DFT results

r2SCAN+rVV10 predicts that Cu3Au(111) on top of lithium niobate-structured LiTaO3(10−10) (remark: this method failed a lab check: a work of adhesion's change between two substrates) has a separation work of 0.830 J/m^2, an effective work of adhesion min(W_sep, 2γ_metal) of 0.832 J/m^2 and a Young–Dupré contact angle of 119 deg.

HSE06 hybrid DFT gives Ge3Te2Se (P-3m1, #164) a minimum vertical separation between the two lowest conduction bands near the CBM (HSE06, up to 5 eV) of 0.16 eV.

HSE06 with r2SCAN's spin-orbit shift gives WSTe on WSe2 a computed band gap Eg of WSe2 of 1.72 eV and a computed band gap Eg of WSTe of 1.65 eV.

r2SCAN+rVV10 with HSE06 band edges predicts that an I41/amd ThCl4(001)/I4/mmm Sr3Ti2O7(001) junction has a barrier height for holes going from ThCl4 to Sr3Ti2O7 of -1.08 eV and a barrier height for electrons going from Sr3Ti2O7 to ThCl4 of 0.545 eV.

r2SCAN+rVV10 predicts that P63/mmc C(0001) on a R-3m Ba3Nb2O8(0001) substrate (remark: this method failed a lab check: work of separation) has an ideal work of separation (W_sep) of 0.324 J/m^2.

r2SCAN+rVV10 with HSE06 band edges gives an I4/mmm CaO2(001)/P-1 HfZrO4(001) [baddeleyite (001)] junction a barrier height for holes going from CaO2 to HfZrO4 of 1.16 eV and a barrier height for electrons going from HfZrO4 to CaO2 of 0.898 eV.

r2SCAN meta-GGA gives an Al3Pt gate electrode on a-Al2O3 (remark: a learned potential made the glass; this method failed a lab check: effective work function on HfO₂) an effective work function (EWF) of 3.68 eV.

HSE06 + SOC gives the junction between In0.125Ga0.875As and In0.125Al0.375Ga0.5As0.75Sb0.25, strained to GaAs (001) a barrier height for electrons going from In0.125Ga0.875As to In0.125Al0.375Ga0.5As0.75Sb0.25 of 0.465 eV, a barrier height for holes going from In0.125Ga0.875As to In0.125Al0.375Ga0.5As0.75Sb0.25 of -0.191 eV, a computed band gap Eg of In0.125Ga0.875As of 1.09 eV and a computed band gap Eg of In0.125Al0.375Ga0.5As0.75Sb0.25 of 1.36 eV.

r2SCAN+rVV10 with HSE06 band edges predicts that P6/mmm NbAu2(11-20) on Fm-3m MgS(100) (remark: this method failed a lab check: a barrier's change between two metals on one substrate) has an n-type Schottky barrier of 1.15 eV and a p-type Schottky barrier of 2.69 eV.

r2SCAN with HSE06 band edges gives Ni3Ca on amorphous ZrO2 (remark: a learned potential made the glass; doubtful) a p-type Schottky barrier of 4.27 eV.

r2SCAN+rVV10 predicts that Fm-3m Pt(100) on a Fm-3m HgPo(100) substrate has an ideal work of separation (W_sep) of 2.78 J/m^2, a shortest film–substrate distance of 2.67 Å and a contact potential difference Φ(Pt) − Φ(HgPo) of 1.07 eV.

r2SCAN meta-GGA gives Ni3Si on a SiGe(001) substrate an interface energy of 1.04 J/m^2.